crystal & space group & method & remark & formation energy per atom [eV per atom] \\
\hline
Y$_{3}$GaN & Pm$\bar{3}$m & MACE-MPA-0 (machine-learned potential) & - & -1.01 \\
Al2Ga2Sb3As & P3m1 & SCAN+rVV10 & doubtful: the cell isn't fully relaxed & -0.22 \\
NaLiSn2Cl6 & R3 & DFT-PBEsol & - & -1.37 \\
chalcopyrite CuAlSe$_{2}$ & - & DFT-PBEsol & - & -0.60 \\
WTiSiGe & Pmm2 & DFT-PBEsol & - & -0.29 \\
InCl$_{2}$Br & C2/m & DFT (LDA) & - & -1.30 \\
KSbO$_{2}$ & C2/c & r2SCAN+rVV10 & doubtful: it includes the strain energy of another functional's geometry & -1.69 \\
ScHfAu2 & Fm-3m & LAK & doubtful: it includes the strain energy of another functional's geometry & -0.53 \\
Ti$_{5}$Au & Cmmm & DFT-PBEsol & - & -0.18 \\
Ta$_{3}$GaC$_{2}$ & P6$_{3}$/mmc & SOGGA11 & - & -0.77 \\
CdSiF$_{6}$ & Fm$\bar{3}$m & SCAN+rVV10 & - & -3.05 \\
IrAg$_{2}$CuAl$_{4}$ & P3m1 & rev-vdW-DF2 & doubtful: it includes the strain energy of another functional's geometry & -0.26 \\
PbSiC & Cm & DFT-r2SCAN & - & 0.59 \\
NbIrTiAl & F$\bar{4}$3m & MS2 & not the ground state & -0.47 \\
stannite Cu$_{2}$CdSnS$_{4}$ & - & PBEsol+D3(BJ) & - & -0.54 \\
GdCo2IrPt2 & Imma & DFT-HSE06 & doubtful: the cell isn't fully relaxed & -0.61 \\